[r²SCAN] Mg₃Au₂ (space group R3̄m), in the unit cell of Au₂Ag₃: DOS within ~0.2 eV of EF = 0.302 states/eV per atom
[DD-PBE0] Zn₃PbSSe₃ (space group Pmm2), in the unit cell of PbCd₃SSe₃: theoretical direct gap Eg,dir = 2.010 eV
[r²SCAN+SOC] GaNbZrC (space group P6₃mc): E_f = -0.8 eV per atom
[GGA-PBEsol] Bi₇SbO₁₂ (space group P1): average volume per atom = 17 A^3/atom
[r²SCAN] Y₄CdSe₇ (space group Cm), in the unit cell of MgY₄Se₇: theoretical direct gap Eg,dir = 1.561 eV
[HSE] Ni₂YCa (space group P4/mmm): bulk modulus B0 = 57 GPa
[PBEsol+DMFT] elemental rhodium (space group P6₃/mmc), +1% isotropic strain within the (0001) plane: theoretical Eg = 0.0 eV [experiment: unstrained Rh (Fm-3m): band gap 0 eV (a metal, no gap)]
[r²SCAN] Ga₂RhIn₃ (space group Immm), in the unit cell of Mg₃RhGa₂: mean nearest-neighbor separation = 2.644 angstrom, average first-shell bond length around the In site = 3.121 angstrom
[r²SCAN] GeSi₄C₄Sn (space group P3m1): average volume per atom = 13 A^3/atom
[r²SCAN+rVV10] GaCu₂Ge₃ (space group P4̄m2): theoretical Eg = 0.0 eV
[r²SCAN+D3(BJ)] Nb₃TaS₈ (space group C2/m): average volume per atom = 19 A^3/atom
[r²SCAN] Ga₂Al₂InCuO₈ (space group Imm2): E_f = -2.2 eV per atom